| Formula | Space group | System | Method | Remark | Result |
|---|---|---|---|---|---|
| gas-phase dissociative ionization e⁻ + GeH2(thf) → GeH2⁺ (as loosely held pieces) + THF + 2 e⁻ | - | thf: tetrahydrofuran | B2GP-PLYP-D3(BJ)//ωB97X-D3(BJ) | not checked against measurements | thermochemical threshold energy at 0 K 9.56 eV |
| gas-phase dissociation ZnCl2(OMe2)⁺ → ZnCl2 + Me2O⁺ | - | - | ωB97M-V//ωB97X-D3(BJ) | not checked against measurements | dissociation energy at 0 K 0.37 eV |
| polar orthorhombic (Pca21) HfO2 with Sc on 6.25% of the cation sites and compensating vacancies on 1.56% of the O sites | - | stress-free, one quasi-random Hf30Sc2O63 cell, single domain, axis 1 the long one and 3 along the polarization as counted from fluorite | DFT-LDA | not checked against measurements | piezoelectric constant e33 -1.32 C/m²; piezoelectric constant e31 -1.08 C/m²; piezoelectric constant e32 -1.27 C/m²; piezoelectric constant e15 -0.13 C/m²; piezoelectric constant e24 0.69 C/m² |
| aluminium (Al) | Fm3̄m | sulfur interstitial defect | PBEsol + defect scattering theory | - | residual resistivity in the dilute limit 4.41 μΩ cm per at.% |
| added carbon atom in amorphous Ru₅₀Ta₅₀ | - | in one cell, at the highest saddle of the easiest endless path, with nearby atoms Ru 1.92, Ru 2.05, Ta 2.07, Ta 2.16 Å away, without zero-point energy | PBEsol on rescaled r2SCAN geometries | not checked against measurements; for H in metallic glasses such barriers are mostly above the measured ones; a learned potential made the glass | activation energy of permeation (per atom, from diamond) 1.16 eV; activation energy of diffusion 2.07 eV |
| polar orthorhombic ZrO₂ (space group 29) with cation-site Sr at 3.12% and compensating O vacancies on 1.56% of the O sublattice | - | (001) film biaxially strained by 0%, one Zr₃₁SrO₆₃ SQS, P reversal in 32 f.u., lowest path found, path unconstrained | HSE06 on r2SCAN+rVV10 geometries | not checked against measurements | switching barrier 34.6 meV per formula unit |
| gaseous SiH2(PH3) | - | name: dihydrido(phosphine)silicon | ωB97M-V without VV10//ωB97X-D3(BJ) | not checked against measurements | mean static electronic polarizability 10.3 Å³ |
| gas-phase dissociative electron attachment e⁻ + AlMe(AsH3) → Al(AsH3)⁻ + CH3 | - | - | ωB97M-V//ωB97X-D3(BJ) | not checked against measurements | thermochemical threshold energy at 0 K 2.65 eV |
| (2×1) phase of H-covered Ge(001) | - | reaction Si2H6(g) + H* → SiH3* + SiH4(g) (exchange with a surface group; the two bonds swap partners) at a surface Ge atom, lateral cell area of 2.56 nm² | transition-state theory on ωB97M-V//r2SCAN+rVV10 with a CCSD(T) cluster correction | not checked against measurements | log10 of the rate of crossing the barrier in s⁻¹ (from the gas at 1 Torr, per free site, 300 °C) -15.6; log10 of the rate of crossing the barrier in s⁻¹ (from the gas at 1 Torr, per free site, 400 °C) -12.8; log10 of the rate of crossing the barrier in s⁻¹ (from the gas at 1 Torr, per free site, 500 °C) -10.7; log10 of the rate constant of crossing the barrier in s⁻¹ (from the adsorbed state, 300 °C) -8.9; log10 of the rate constant of crossing the barrier in s⁻¹ (from the adsorbed state, 400 °C) -5.6; log10 of the rate constant of crossing the barrier in s⁻¹ (from the adsorbed state, 500 °C) -3.1 |
| polar orthorhombic (Pca21) Hf₀.₅Zr₀.₅O₂ with Te on 6.25% of the cation sites | - | zero pressure, single Hf₁₅Zr₁₅Te₂O₆₄ SQS realization, uniform (no nucleation or domain walls) switching via Pbcm with through-plane O displacement past the cations | r2SCAN+rVV10 | not checked against measurements | switching barrier 158.4 meV per formula unit; energy of the reversed state relative to the start, with the dopants left in place 0.7 meV per formula unit; spontaneous polarization (half the charge switched along c) 70.6 μC/cm² |
| aqueous-phase Zn–O bond scission by HCl in the Zn(OH)(H₂O)₂–OGa(OH)₂(H₂O) cluster model of In-, Ga-, Zn- or Sn-based oxides (IGZO, ITO, etc.) | - | reactants plus 3 explicit H2O, preformed etchant complex conc. 1 M, incoming group attaches to the metal first | PBE0-D3(BJ)/SMD//B3LYP-D4 | this method missed its lab check; the metal has fewer neighbors than in many solids, so may react far more easily than its film; the metal may hold too few waters; ωB97M-V's barriers on metals are below measured ones; forms with a further bridge, which can be much lower, were left out | Gibbs energy barrier at 25 °C (largest rise from the reactants or any minimum reached first) 31.8 kJ/mol; log10 of the Eyring rate per bond in s⁻¹ (25 °C, 1 mol/L of preassociated etchant) 7.2 |
| cubic yttrium(III) oxide | Ia3̄ | interstitial oxygen, charge +1, spin 1/2, about C1 symmetry, nucleus: O with 4 Y at 2.25 to 2.32 Å, 2.75 Å from the atom with the most spin | HSE | - | isotropic ¹⁷O hyperfine coupling a -1.10 MHz; axial ¹⁷O hyperfine coupling b (A∥ = a + 2b) -3.64 MHz; quadrupole coupling eQVzz/h of ¹⁷O -0.82 MHz; field-gradient asymmetry η 0.55; net spin on the atom (in its Voronoi cell) 0.019 electrons; net p spin on the atom (in its PAW sphere) 0.017 electrons |